DFT results

Task: estimate the PBEsol on HSE06 geometries result for the tin–gallium complex (Sn(Si)–Ga(Si)) in c-elemental silicon (charge 0, spin 1/2, about C3v symmetry, nucleus: Sn with 3 Si at 2.53 Å and 1 Ga at 2.66 Å, part of the defect and with the most spin) (remark: probably depends on the cell's size; the isotropic part lacks core polarization).
Answer: a_iso(¹¹⁹Sn) -150 MHz and A_dip(¹¹⁹Sn) (A∥ = A_iso + 2A_dip) -129 MHz

Task: estimate the DD-PBE0 on HSE06 geometries result for iron on the tin site (Fe(Sn)) in cassiterite (tin(IV) oxide) (charge -1, spin 5/2, about D2h symmetry, nucleus: Sn with 6 O at 2.06 to 2.07 Å, 5.86 Å from the atom with the most spin, mean of 4 alike) (remark: the isotropic part lacks core polarization).
Answer: a_iso(¹¹⁹Sn) 0.68 MHz and A_dip(¹¹⁹Sn) (A∥ = A_iso + 2A_dip) -0.14 MHz

Q: What does DD-PBE0 on HSE06 geometries give for Sn on Si's site next to a vacancy of O in alpha-quartz SiO2 in P3221 (charge -1, spin 1/2, about C1 symmetry, nucleus: Sn with 3 O at 2.02 to 2.04 Å, part of the defect and with the most spin) (remark: the isotropic part lacks core polarization)?
A: The a_iso(¹¹⁹Sn) is -8189 MHz and the A_dip(¹¹⁹Sn) (A∥ = A_iso + 2A_dip) is -238 MHz.

Task: estimate the r2SCAN on HSE06 geometries result for the oxygen–tin complex (O(i)–Sn(Ga)) in monoclinic InGaZnO4 (indium gallium zinc oxide) in P2/m (Ga and Zn ordered in rows, charge 0, spin 1/2, about C1 symmetry, nucleus: Sn with 6 O at 2.00 to 2.21 Å, part of the defect, 3.9 Å from the atom with the most spin) (remark: this charge is never the stable one; the isotropic part lacks core polarization).
Answer: a_iso(¹¹⁹Sn) 135 MHz and A_dip(¹¹⁹Sn) (A∥ = A_iso + 2A_dip) -4.25 MHz

Q: What does HSE06 give for tin on the zirconium site (Sn(Zr)) in m-zirconium(IV) oxide (charge +1, spin 1/2, about C1 symmetry, nucleus: Sn with 7 O at 2.03 to 2.41 Å, part of the defect, 2.17 Å from the atom with the most spin) (remark: the isotropic part lacks core polarization)?
A: The a_iso(¹¹⁹Sn) is 135 MHz and the A_dip(¹¹⁹Sn) (A∥ = A_iso + 2A_dip) is 5.42 MHz.

Q: What does DD-PBE0 on HSE06 geometries give for the vacancy–tin complex (V(In)–Sn(In)) in bixbyite diindium trioxide (charge -1, spin 1/2, on the In site with 6 O at a mean 2.18 Å and the In site with 6 O at a mean 2.19 Å, about C1 symmetry, nucleus: Sn with 6 O at 1.99 to 2.15 Å, part of the defect, 5.36 Å from the atom with the most spin) (remark: this charge is never the stable one; the isotropic part lacks core polarization)?
A: The a_iso(¹¹⁹Sn) is 0.99 MHz and the A_dip(¹¹⁹Sn) (A∥ = A_iso + 2A_dip) is -0.21 MHz.

Task: estimate the PBEsol on HSE06 geometries result for the vacancy–tin complex (V(Zn)–Sn(Zn)) in wurtzite zinc monoxide (charge +2, spin 1, about Cs symmetry, nucleus: Sn with 5 O at 1.93 to 2.33 Å, part of the defect, 4.42 Å from the atom with the most spin) (remark: the isotropic part lacks core polarization).
Answer: a_iso(¹¹⁹Sn) 12.0 MHz and A_dip(¹¹⁹Sn) (A∥ = A_iso + 2A_dip) -0.15 MHz

Q: What does HSE06 give for tin on the hafnium site (Sn(Hf)) in monoclinic hafnium(IV) oxide in P21/c (charge +1, spin 1/2, about C1 symmetry, nucleus: Sn with 7 O at 2.03 to 2.33 Å, part of the defect, 2.16 Å from the atom with the most spin) (remark: the isotropic part lacks core polarization)?
A: The a_iso(¹¹⁹Sn) is 124 MHz and the A_dip(¹¹⁹Sn) (A∥ = A_iso + 2A_dip) is 5.01 MHz.